| formula | symmetry | functional | calculated E$_{g}$^SOC [eV] |
|---|---|---|---|
| Zr$_{3}$Co$_{2}$AuAl$_{3}$ intermetallic | P$\bar{6}$2m | r²SCAN | 0.00 |
| Ba$_{3}$Sn$_{2}$Bi$_{2}$ intermetallic | C2/m | HSE06 | 0.00 |
| Hf$_{5}$VFe$_{4}$ intermetallic | P4/mmm | r²SCAN | 0.00 |
| Mn$_{3}$CoPt$_{12}$ intermetallic | P4/mmm | r²SCAN | 0.00 |